Simulation summary

Within r²SCAN with half a core hole, an O atom (of a hydroxyl; neighbours Ga at 1.88 Å (which has 4 O), In at 2.18 Å (5 O); H at 0.988 Å; 0.99 Å from the defect) at interstitial H (charge +1; as a hydroxyl; nearest metals Ga at 2.3 Å, In at 2.8 Å, In at 2.9 Å, In at 3.2 Å and In at 3.3 Å) in low-density non-crystalline InGaZnO4 (mass density 5.53 g/cm³) (1 eV broadening, energy scale calibrated to ZnO's measured peak) (remark: not checked against measurements; a learned potential made the glass) is found to have a peak cross-section of the O K-edge absorption (1st of 3 peaks) of 0.76 Mb, a peak cross-section of the O K-edge absorption (2nd of 3 peaks) of 1.24 Mb and a peak cross-section of the O K-edge absorption (3rd of 3 peaks) of 1.21 Mb.

An O atom (neighbours Ga at 1.84 Å (which has 4 O), In at 2.10 Å (5 O), In at 2.17 Å (5 O)) in amorphous In-Ga-Zn oxide (In:Ga:Zn = 2:1:1) (defect-free, quenched sample 1, 1 eV broadening, energy scale calibrated to ZnO's measured peak) was studied in r²SCAN with a full core hole (remark: not checked against measurements; a learned potential made the glass), where its peak cross-section of the O K-edge absorption (1st of 2 peaks) equals 1.11 Mb and its peak cross-section of the O K-edge absorption (2nd of 2 peaks) equals 0.68 Mb.

An O atom (neighbours Ga at 1.92 Å (which has 5 O), In at 2.15 Å (6 O), In at 2.22 Å (6 O), In at 2.28 Å (6 O)) in amorphous indium-gallium oxide (1:1 In:Ga) (defect-free, quenched sample 1, 1 eV broadening, energy scale calibrated to ZnO's measured peak) was studied in LAK with a full core hole on r²SCAN geometries (remark: not checked against measurements; a learned potential made the glass), where its peak cross-section of the O K-edge absorption (1st of 3 peaks) equals 0.81 Mb, its peak cross-section of the O K-edge absorption (2nd of 3 peaks) equals 0.78 Mb and its peak cross-section of the O K-edge absorption (3rd of 3 peaks) equals 0.87 Mb.

An O atom (neighbours Ga at 1.84 Å (which has 4 O), Ga at 1.89 Å (6 O), Ga at 1.90 Å (5 O)) in amorphous Ga2O3 (a-Ga2O3) (defect-free, quenched sample 4, 1 eV broadening, energy scale calibrated to ZnO's measured peak) was studied in LAK with a full core hole on r²SCAN geometries (remark: not checked against measurements; a learned potential made the glass), where its peak cross-section of the O K-edge absorption (1st of 4 peaks) equals 1.18 Mb, its peak cross-section of the O K-edge absorption (2nd of 4 peaks) equals 0.79 Mb, its peak cross-section of the O K-edge absorption (3rd of 4 peaks) equals 0.70 Mb and its peak cross-section of the O K-edge absorption (4th of 4 peaks) equals 0.59 Mb.

Within LAK with a full core hole on r²SCAN geometries, an O atom (neighbours In at 2.13 Å (which has 6 O), In at 2.15 Å (6 O), In at 2.18 Å (5 O)) in amorphous In-Ga-Zn oxide (In:Ga:Zn = 3:1:2) (defect-free, quenched sample 2, 1 eV broadening, energy scale calibrated to ZnO's measured peak) (remark: not checked against measurements; a learned potential made the glass) is found to have a peak cross-section of the O K-edge absorption (1st of 3 peaks) of 0.84 Mb, a peak cross-section of the O K-edge absorption (2nd of 3 peaks) of 0.71 Mb and a peak cross-section of the O K-edge absorption (3rd of 3 peaks) of 0.74 Mb.

The mean spectrum of 8 random O atoms in amorphous indium-zinc oxide (1:3 In:Zn) (defect-free, quenched sample 1, 1 eV broadening, energy scale calibrated to ZnO's measured peak) was studied in r²SCAN with a full core hole (remark: not checked against measurements; a learned potential made the glass), where its peak cross-section of the O K-edge absorption (the only peak) equals 0.91 Mb.

Within r²SCAN with a full core hole, an O atom (neighbours Ga at 1.83 Å (which has 4 O), Ga at 1.87 Å (4 O), In at 2.30 Å (6 O)) in amorphous oxide with a metal composition of In:Ga:Zn = 1:3:2 (defect-free, quenched sample 3, 1 eV broadening, energy scale calibrated to ZnO's measured peak) (remark: not checked against measurements; a learned potential made the glass) is found to have a peak cross-section of the O K-edge absorption (1st of 3 peaks) of 1.05 Mb, a peak cross-section of the O K-edge absorption (2nd of 3 peaks) of 1.13 Mb and a peak cross-section of the O K-edge absorption (3rd of 3 peaks) of 0.64 Mb.

Within r²SCAN with half a core hole, an O atom (neighbours Ga at 1.83 Å (which has 4 O), In at 2.10 Å (6 O), In at 2.14 Å (5 O)) in amorphous oxide with a metal composition of In:Ga:Zn = 1:2:1 (defect-free, quenched sample 4, 1 eV broadening, energy scale calibrated to ZnO's measured peak) (remark: not checked against measurements; a learned potential made the glass) is found to have a peak cross-section of the O K-edge absorption (1st of 3 peaks) of 1.07 Mb, a peak cross-section of the O K-edge absorption (2nd of 3 peaks) of 0.86 Mb and a peak cross-section of the O K-edge absorption (3rd of 3 peaks) of 0.49 Mb.